Calculations on indium at a substitutional site neighboring iron in an interstitial position in diamond cubic Si (charge 0, spin 3/2, about C2v symmetry, nucleus: Si with 3 Si at 2.33 to 2.34 Å, 1 Fe at 2.45 Å and 1 In at 2.62 Å, 2.45 Å from the atom with the most spin, mean of 2 alike) with r²SCAN on HSE06 geometries yield a spin density integrated over the atom's Voronoi cell of 0.094 electrons.